DFT results

[SCAN+rVV10] Mn1 V1 Zn1 (space group I4mm, No. 107): heat of formation = 0.0 eV atom⁻¹
[MACE-MPA-0 (machine-learned potential)] LaAuSb (space group P63mc): heat of formation = -0.9 eV atom⁻¹
[HSE] CdZn4S4Se (space group I-4m2) (remark: doubtful: it includes the strain energy of another functional's geometry): heat of formation = -0.9 eV atom⁻¹
[rev-vdW-DF2] PbCd4Te2Se3 (space group Cm) (remark: doubtful: it includes the strain energy of another functional's geometry): heat of formation = -0.4 eV atom⁻¹
[GGA-PBEsol] Cu2 Y2 Zn1 (space group Immm, No. 71): heat of formation = -0.3 eV atom⁻¹
[GGA-PBEsol] Cd1 N1 Sc3 (space group Pm-3m, No. 221): heat of formation = -1.1 eV atom⁻¹
[HSE] Be2Zn2TeSe3 (space group C2): heat of formation = -0.8 eV atom⁻¹
[r²SCAN+D3(BJ)] Li1 N9 Na2 (space group C2/m, No. 12): heat of formation = -0.2 eV atom⁻¹
[GGA-PBEsol] O8 Ti1 Zn6 (space group Fm-3m, No. 225): heat of formation = -1.7 eV atom⁻¹
[HSE] Hf3 Pt1 Rh2 (space group P4/mmm, No. 123) (remark: doubtful: it includes the strain energy of another functional's geometry): heat of formation = -1.0 eV atom⁻¹
[HSE] F6 In1 Rh1 (space group R-3, No. 148): heat of formation = -2.2 eV atom⁻¹
[mBEEF] Al4 Nb1 Zr1 (space group P6/mmm, No. 191): heat of formation = -0.3 eV atom⁻¹
[GGA-PBEsol] O6 Ta2 Zn1 (space group P42/mnm, No. 136): heat of formation = -2.6 eV atom⁻¹
[LAK] As1 Mo1 P1 (space group Cmc21, No. 36) (remark: doubtful: it includes the strain energy of another functional's geometry): heat of formation = -0.3 eV atom⁻¹
[vdW-DF-C09] In7 Sb2 (space group P-31m, No. 162): heat of formation = 0.0 eV atom⁻¹
[GGA-PBEsol] Sn1 Zn2 Zr2 (space group Cmmm, No. 65): heat of formation = -0.4 eV atom⁻¹
[DFT-LDA] Sc2SnGeO7 (space group Cm) (remark: doubtful: it includes the strain energy of another functional's geometry): heat of formation = -2.8 eV atom⁻¹
[SevenNet-0 (machine-learned potential)] Ba6S5Te (space group C2/m): heat of formation = -2.1 eV atom⁻¹
[AM05] Ag4 Hf4 Sc1 Y3 (space group Cm, No. 8) (remark: doubtful: it includes the strain energy of another functional's geometry): heat of formation = -0.1 eV atom⁻¹
[LAK] Sr3Zn2P4 (space group C2/m) (remark: doubtful: it includes the strain energy of another functional's geometry): heat of formation = -1.0 eV atom⁻¹
[MACE-MPA-0 (machine-learned potential)] Co1 Fe3 Pd2 (space group P4/mmm, No. 123): heat of formation = 0.0 eV atom⁻¹
[MS1] O2 Zr1 (space group P42/nmc, No. 137): heat of formation = -3.6 eV atom⁻¹; vs experiment: O2 Zr1 (phase not stated): formation enthalpy -1097.5 kJ/mol (298 K)
[GGA-PBEsol] Cu1 La1 Sb1 (space group P63/mmc, No. 194): heat of formation = -0.8 eV atom⁻¹
[GGA-PBEsol] Mg5 Se1 Te4 (space group I-4m2, No. 119): heat of formation = -0.9 eV atom⁻¹